Simulation summary

Crystal; Space group; Case; Theory; Remark; Magnetic moment [μB/atom]
tetragonal praseodymium cuprate; I4/mmm, #139; (100)-oriented surface, 7.8 Å film; DFT (PBEsol); -; 0.5
cubic HgCe; Pm-3m, #221; (110)-oriented surface, 8.0 Å film; r²SCAN+SOC; -; 0.8
tetragonal CuPt3Co2; P4/mmm, #123; (101)-oriented surface, 5.2 Å film; PBEsol+SOC; -; 0.8
CrRaS2; -; (001)-oriented slab, about 9 Å thick (on the ordered crystal's own axes), with Se for the outermost S; DFT (PBEsol); -; 1.0
BaY3Ru; -; (001) film, about 13 Å thick (on the ordered crystal's own axes), with Ca for the outermost Ba; r2SCAN meta-GGA; -; 0.1
Fe4CoPd2Cu; P4/mmm; -; N12; -; 1.6
monoclinic Co2TiSe3; P21/m, #11; 2D form, 1 layer; r2SCAN meta-GGA; -; 0.6
orthorhombic Fe2VC; Pna21, #33; -; rev-vdW-DF2; -; 0.6
cubic IrCo3Rh4Mn4Si4; P-43m, #215; -; DFT (PBEsol); -; 1.2
orthorhombic FeMnCaC2; Fdd2, #43; -; DFT (PBEsol); -; 0.0
orthorhombic Ti2NiO5; Cmcm, #63; -; EV93; -; 0.2
tetragonal CdMn2Ti; P4/mmm, #123; -; DFT (PBEsol); doubtful; 1.0
monoclinic CrInScF6; C2, #5; -; HSE06 hybrid DFT; -; 0.4
tetragonal MnSrGe; P4/nmm, #129; (100)-oriented surface, 6.0 Å film; r2SCAN meta-GGA; -; 0.9
tetragonal Al4Mn; I4/m, #87; -; r2SCAN meta-GGA; -; 0.4
monoclinic Mn2SrF6; C2/m, #12; (010)-oriented surface, 6.1 Å film; HSEsol; not the ground state; 1.1
cubic neptunium dodecaboride; Fm-3m, #225; (001)-oriented surface, 7.4 Å film; PBEsol+SOC; doubtful; 0.2
trigonal Al2GdSi2; P-3m1, #164; (11-20)-oriented surface, 4.2 Å film; DFT (PBEsol); -; 1.4
monoclinic Fe3Pt2Si2; C2/m, #12; -; r²SCAN+rVV10; -; 1.1
tetragonal Ni3CoFe; I4mm, #107; (100)-oriented surface, 4.9 Å film; HSE06 hybrid DFT; doubtful: the cells may be in different spin or electronic states, so their differences needn't come from the stated change; 1.6
tetragonal AlCuFe; P4/nmm, #129; -; r2SCAN meta-GGA; -; 0.8
NpPd2Ge2; I4/mmm; (100) surface, 4.1 Å film; r2SCAN meta-GGA; -; 0.8
cubic IrMn2Si; F-43m, #216; -; DFT (PBEsol); -; 0.7
tetragonal Ru2VSi; P42/mmc, #131; -; LDA (VWN); -; 0.0